HSE06 hybrid DFT run on Ba8Pd4TeS3 (C2/m) finished: ΔE_mix vs. Imma Ba2PdS and Imma Ba2PdTe = 15.58 meV atom⁻¹
WC run on trigonal Hg3Mg6SeS5Te3 (P31m, #157) (remark: doubtful: it includes the strain energy of another functional's geometry) finished: formation enthalpy = -0.9 eV/atom
r2SCAN+SOC run on hexagonal ScZnIn (P-62m, #189), (10-10)-oriented surface, 19.7 Å thick (remark: doubtful: it includes the strain energy of another functional's geometry) finished: surface formation energy = 1.2 J/m2
r2SCAN meta-GGA run on tetragonal In3Sn (I4/mmm, #139), Sb substitutional on Sn, site fraction 1/8 (remark: doubtful) finished: density of states within about 0.4 eV of the Fermi energy = 0.401 states/eV per atom